Crystal & Space group & Method & Result \\
\hline
Al$_9$Bi$_2$CaSb$_7$Te & R3m, rhombohedral & r2SCANh & theoretical band gap 1.55 eV \\
CoV$_2$O$_6$ (cobalt(II) metavanadate) & Pbcn, orthorhombic & r2SCAN+U & E$_f$ -2.12 eV atom⁻¹ \\